Simulation summary

HSE06 ΔSCF gives an O atom (bonded to 1 H at 0.98 Å, 1 Ga at 1.85 Å and 1 Zn at 2.00 Å; bonded to the added H; 1.6 Å into the amorphous InGa3Zn2O8 from the interface) at a Ga vacancy with added H (charge 0; 1.5 Å into the amorphous InGa3Zn2O8 from the interface) in a stack of amorphous Al2O3 on amorphous InGa3Zn2O8 (remark: atoms' shifts narrowly missed their lab check; one small model of the interface; includes a wider rearrangement of the stack; atoms move off their sites) an O 1s BE shift (reference: mean peak position inside the amorphous InGa3Zn2O8, defect absent) of 1.82 eV.
r²SCAN gives Nb on Ti's site in amorphous Ti38B25N37 (mean over sites) (remark: not checked against measurements; a learned potential made the glass) a site-substitution energy against elemental bulk Nb and Ti of 1.16 eV.
r²SCAN on HSE06 geometries gives tantalum substituting for silicon in 4H-silicon carbide (4H polytype, charge 0, spin 1/2, on the quasi-cubic site of Si, about C1 symmetry, nucleus: Si with 4 C at 1.85 to 1.89 Å, 3.15 Å from the atom with the most spin, mean of 2 alike) (remark: not fully relaxed; the isotropic part lacks core polarization) an isotropic ²⁹Si hyperfine parameter A_iso of -61.5 MHz and a b(²⁹Si) (A∥ = a + 2b) of -2.77 MHz.
RPBE on rescaled rev-vdW-DF2 geometries gives outward hopping of N atoms at the Ti5Si3(0001) surface with Si/Ti termination (weakest-bound of 5 N adatoms per supercell (10.4 atoms/nm²), from its preferred site 2.15 to 4.3 Å below the surface to its preferred subsurface site in the top 2.15 Å, others still adsorbed) (remark: not checked against measurements; metastable, as a structure with one of the layer's atoms under the surface lies lower; not the effective barrier, as the route passes a lower minimum that would trap the atom) an energy of the saddle point relative to the starting site, without zero-point energy of 2.38 eV.